Formula	Symmetry	Case	Method	Remark	γ_surf [J m⁻²]
orthorhombic Ta₅W₆Mo intermetallic	Immm, No. 71	(001) surface plane, thickness t = 20.3 Å	LDA	doubtful: it includes the strain energy of another functional's geometry	3.5
tetragonal ytterbium ruthenium germanide (YbRu₂Ge₂)	I4/mmm, No. 139	(100) surface plane, thickness t = 8.4 Å	MACE-MPA-0 (machine-learned potential)	-	1.6
orthorhombic Y₄ZnGa₃ intermetallic	Imm2, No. 44	(010) surface plane, thickness t = 6.4 Å	r²SCAN	-	1.4
orthorhombic yttrium germanide (Y₂Ge₅)	Pmmn, No. 59	(100) surface plane, thickness t = 7.8 Å	GGA-PBEsol	-	1.0
tetragonal TaMnPt₂ intermetallic	I4/mmm, No. 139	(100) surface plane, thickness t = 5.8 Å	GGA-PBEsol	-	2.7
tetragonal CuAu₅Sn₄ intermetallic	I4, No. 79	(110) surface plane, thickness t = 5.9 Å	N12	doubtful: it includes the strain energy of another functional's geometry	0.4
orthorhombic CdHg₄S₂Se₃	Imm2, No. 44	(100) surface plane, thickness t = 8.5 Å	r²SCAN	-	0.2
tetragonal HfNi₂Cu intermetallic	I4/mmm, No. 139	(100) surface plane, thickness t = 7.5 Å	r²SCAN	-	2.3
monoclinic NbW₄Mo intermetallic	C2/m, No. 12	(100) surface plane, thickness t = 7.8 Å	PET-OMAD-S (machine-learned potential)	-	3.6
tetragonal Al₂PAs	I4̄2d, No. 122	(110) surface plane, thickness t = 7.9 Å	MACE-MPA-0 (machine-learned potential)	-	0.7
InGa2As2Sb	Cm	(010) surface, 10.5 Å film	HSE	-	0.5
trigonal NbW₂ intermetallic	P3̄m1, No. 164	(101̄0) surface plane, thickness t = 15.6 Å	PET-MAD-S 1.6 (machine-learned potential)	-	3.4
Cd2HgS2Se	Cmc21	(100) surface, 18.9 Å film	Stillinger-Weber (force field)	-	0.9
Rh3CuGa4	I4/mmm	(100) surface, 4.0 Å film	r²SCAN	-	1.4
tetragonal PdCu₄Zn₅ intermetallic	P4/mmm, No. 123	(110) surface plane, thickness t = 4.2 Å	MACE-MPA-0 (machine-learned potential)	doubtful: the cells may differ in a second way, such as a distortion that only some of them made, so their differences needn't come from the stated change	1.0
orthorhombic FeCoNi₃ intermetallic	Cmcm, No. 63	(001) surface plane, thickness t = 3.5 Å	r²SCAN	-	2.5
Nb2Ru6B	Fm-3m	(111) surface, 18.2 Å film	PET-OMat-S (machine-learned potential)	-	2.3
monoclinic MgLa₂Pt₂Al₃ intermetallic	Cm, No. 8	(010) surface plane, thickness t = 8.7 Å	HSE	doubtful: it includes the strain energy of another functional's geometry	1.3
tetragonal Nb₄Mo intermetallic	I4/m, No. 87	(110) surface plane, thickness t = 20.6 Å	r²SCAN	-	2.5
tetragonal nickel bismuth oxide (NiBiO₄)	I4₁md, No. 109	(110) surface plane, thickness t = 4.7 Å	MACE-MPA-0 (machine-learned potential)	-	0.5
monoclinic actinium lanthanum sulfide (AcLaS₄)	Cm, No. 8	(010) surface plane, thickness t = 10.3 Å	PET-OMat-S (machine-learned potential)	-	0.5
WPt4Cu3	I4/mmm	(100) surface, 5.8 Å film	LDA	doubtful: it includes the strain energy of another functional's geometry	2.9
tetragonal YPdAuAg intermetallic	I4̄m2, No. 119	(100) surface plane, thickness t = 8.3 Å	HSE	doubtful: it includes the strain energy of another functional's geometry	1.1
rhombohedral FePtPdNi intermetallic	R3m, No. 160	(112̄0) surface plane, thickness t = 8.0 Å	EAM (force field)	-	2.2